DFT results

non-crystalline InGaZnO<sub>4</sub> formed by cooling at 270 kelvin per picosecond, Ga atom (bonded to 4 O at 1.83 to 1.91 Å) (the lower in coupling of 2 such), quenched sample no. 7, free of defects / LAK on r2SCAN geometries (remark: such values missed their lab check; a learned potential made the glass) / quadrupole coupling C_Q of ⁷¹Ga 18.3 MHz
H-capped In<sub>0.5</sub>Ga<sub>0.5</sub>P(001)-2×2, reaction Ga(CH3)3(g) + H* → Ga(CH3)2* + CH4(g) (exchange with a surface group; the molecule's C atom bonds to the surface group's H atom, and the rest of the molecule stays on the surface) at a surface P atom, 1 H/dimer, cell area 1.28 nm² / ωB97M-V//r2SCAN+rVV10 (remark: not checked against measurements; one random arrangement of the alloy) / adsorption energy before reaction (negative if bound) -1.00 eV / reaction energy (from the separated reactants to the separated products) -1.01 eV / reaction energy (from the separated reactants to the adsorbed products, before desorption) -1.25 eV / desorption energy of the gaseous product 0.25 eV
gas-phase dissociative ionization e⁻ + VO(OiPr) → VO⁺ + OiPr + 2 e⁻ / r2SCAN-D4//ωB97X-D3(BJ) (remark: not checked against measurements) / thermochemical threshold energy at 0 K 11.38 eV
Ir(CH<sub>2</sub>CHCH<sub>2</sub>)(CO)<sub>3</sub> + Si<sub>2</sub>H<sub>6</sub> → Ir(SiH<sub>3</sub>)(CO)<sub>3</sub> + SiH<sub>3</sub>CH<sub>2</sub>CHCH<sub>2</sub> (silylation, gas phase) / r2SCAN-D4 on a saddle from the learned potential OrbMol-v2 (remark: not checked against measurements; DFT didn't confirm this saddle) / transition-state electronic energy relative to the separated reactants (singlet path, step 1 of 2) 72.6 kJ/mol
methylated a-SiO<sub>2</sub> (SiOCH model) with 2.8 Si-CH<sub>3</sub> and 1.4 OH per nm², reaction butanal → C4H8O(CH3)* (in which the surface's Si-C bond parts, with what it took from the surface in brackets), slab cell with a surface area of 1.45 nm² / rev-vdW-DF2//r2SCAN+rVV10 (remark: r2SCAN+rVV10 missed its lab check on barriers; one patch of a glass that a learned potential made; the slab may have a lower form) / activation barrier (from the adsorbed state) 2.66 eV / transition-state energy (relative to the separated reactants) 1.86 eV
gaseous MoH(CH3)(CO)5 / ωB97X-D3(BJ) / dipole moment 0.29 D
Al at the coincidence interface of Cu(111) with N-terminated TiN(111), one solute atom per 0.66 nm², matched at 4:3 surface cells, rotated by 30°, TiN strained by -2.4% and -2.4% / r²SCAN (remark: this method missed its lab check; an idealized interface, with no sites tried inside the TiN; may not be fully relaxed) / Rice-Wang change in the work of separation per solute atom (negative if embrittling) (solute on the TiN fracture surface) -0.89 eV / change in the work of separation per area (solute on the TiN fracture surface) -0.21 J/m²
orthorhombic ZrSi<sub>2</sub> (Cmcm), off-center N on the Si site, 4c Si position, closest atom Si at 2.39 Å / PBEsol + defect scattering theory (remark: not checked against measurements) / residual resistivity in the dilute limit (averaged over directions) 27.4 μΩ cm per at.%
GaN, vacant nitrogen site, q = +2, S = 1/2, approximately C_3v symmetry / r2SCAN on HSE06 geometries (remark: this charge is never the stable one) / net spin on all the Ga atoms 0.63 electrons / net spin on all the N atoms 0.37 electrons
tetragonal TiAlN<sub>2</sub> (I4<sub>1</sub>/amd), cobalt diffusing by the vacancy mechanism, ordered-alloy cell, substitutional defect at N as a complex with a N monovacancy / PBEsol on r2SCAN geometries (remark: not checked against measurements; a lower path may be missing; activation energies built on it missed their lab check) / migration barrier (in all three dimensions) 3.27 eV / top of the highest hop in which the guest moves (above the lowest guest-vacancy pair) 0.76 eV
polar Pca2₁ phase of ZrO<sub>2</sub> with 3.12 cat.% Sr and compensating vacancies on 1.56% of O sites, ε<sub>biax</sub> = +3%, (001) film, one Zr<sub>31</sub>SrO<sub>63</sub> SQS, monodomain, axes: 1 long, 3 along P (P = 0 in fluorite) / r2SCAN+rVV10 (remark: not checked against measurements) / piezoelectric constant e33 -2.52 C/m² / piezoelectric constant e31 -3.90 C/m² / piezoelectric constant e32 -2.69 C/m² / piezoelectric constant e15 -0.74 C/m² / piezoelectric constant e24 0.35 C/m²
bare MgO(100), surface Mg atom (bonded to 5 O, and to N of the adsorbate; level with the adsorbate-free surface's top heavy atom) beside intact adsorbed aniline, coverage 0.71 per nm² / PBEsol ΔSCF on r2SCAN+rVV10 geometries (remark: its calibration, in a metal, may not carry over) / core-level Mg 2p3/2 binding energy (from the vacuum level of the adsorbate-free surface, calibrated to one measured line) 53.41 eV
cubic C (Fd-3m), substitutional copper atom, charge state 0, 3 unpaired spins / r2SCAN + T-matrix and Boltzmann transport (remark: this method missed its lab check; leaves out scattering by the defect's spin or reorientation) / threshold defect concentration (lowering the lattice thermal conductivity at 300 K by 10%) 1.6e+18 cm⁻³ / threshold defect concentration (lowering the lattice thermal conductivity at 300 K by 50%) 2.4e+19 cm⁻³
m-HfO<sub>2</sub>, carbon substituting for oxygen complexed with sulfur substituting for oxygen, charge -2, on the O site with 4 Hf at 2.14 to 2.25 Å and the O site with 3 Hf at 2.04 to 2.14 Å, atom: C with 4 Hf at 2.09 to 2.17 Å and 2 O at 2.61 to 2.69 Å, part of the defect / r2SCAN ΔSCF (remark: such values missed their lab check) / core-level C 1s binding-energy shift (relative to interstitial C at charge +4) -12.33 eV / initial-state part of the C 1s shift (relative to interstitial C at charge +4) -10.82 eV / final-state (screening) part of the C 1s shift (relative to interstitial C at charge +4) -1.51 eV
tetragonal LaB<sub>2</sub>C<sub>2</sub> (P4/mbm), relaxed using the r2SCAN functional / PBEsol + Boltzmann transport with a constant relaxation time (remark: the same calculation in r2SCAN missed its lab check on Hall coefficients for a constant mean free path) / ordinary weak-field Hall coefficient at 295 K (negative if electron-like) (field along a) -2.49 ×10⁻¹⁰ m³/C / ordinary weak-field Hall coefficient at 295 K (negative if electron-like) (field along c) -3.32 ×10⁻¹⁰ m³/C / ordinary weak-field Hall coefficient at 295 K (negative if electron-like) (averaged over directions) -2.76 ×10⁻¹⁰ m³/C
an adlayer of C2H4 on Rh(211), 1.07 nm² cell / RPBE//rev-vdW-DF2 / mean adsorption energy per adsorbate (negative if bound) (0.9 per nm²) -0.93 eV / mean adsorption energy per adsorbate (negative if bound) (1.9 per nm²) -0.89 eV / mean adsorption energy per adsorbate (negative if bound) (2.8 per nm²) -0.88 eV / mean adsorption energy per adsorbate (negative if bound) (3.7 per nm²) -0.67 eV / mean adsorption energy per adsorbate (negative if bound) (4.7 per nm²) -0.52 eV / mean adsorption energy per adsorbate (negative if bound) (5.6 per nm²) -0.38 eV